Task: estimate the DFT-r2SCAN result for ordered PbZr0.5Hf0.5O3 [R3m] (remark: doubtful: it includes the strain energy of another functional's geometry).
Answer: energy of formation -2.8 eV/atom

Q: What does DFT-PBE give for CaF2-type PtGa2?
A: The energy of formation is -0.6 eV/atom.

Q: What does RPBE give for brownmillerite Sr2In2O5 [Ima2] (remark: doubtful: it includes the strain energy of another functional's geometry)?
A: The energy of formation is -1.9 eV/atom.

Q: What does DFT-PBE give for ordered PdGe0.5Si0.5 [Pmc21]?
A: The energy of formation is -0.5 eV/atom.

Q: What does DFT-r2SCAN give for the Mn-Fe compound MnFe3 [P-6m2]?
A: The energy of formation is 0.6 eV/atom.

Q: What does DFT-PBE give for ordered Sc0.5In0.5N [C2/m] (remark: doubtful: it includes the strain energy of another functional's geometry)?
A: The energy of formation is -0.7 eV/atom.

Q: What does DFT-PBE give for titanium tin sulfide (TiSnS4) [I-4m2]?
A: The energy of formation is -0.6 eV/atom.

Task: estimate the PW91 result for ordered CdSe0.5Te0.5 [R-3m] (remark: doubtful: it includes the strain energy of another functional's geometry).
Answer: energy of formation -0.4 eV/atom

Q: What does DFT (LDA) give for BaFCl [P4/nmm]?
A: The energy of formation is -3.5 eV/atom.

Task: estimate the LAK result for indium gallium sulfide (In2GaS3) [Immm] (remark: doubtful: it includes the strain energy of another functional's geometry).
Answer: energy of formation -0.5 eV/atom

Task: estimate the PBE+D3(BJ) result for Sb4SSe3I4 [Pm].
Answer: energy of formation -0.5 eV/atom

Task: estimate the r2SCAN+rVV10 result for ordered W0.5Mo0.5Se2 [P-6m2].
Answer: energy of formation -0.7 eV/atom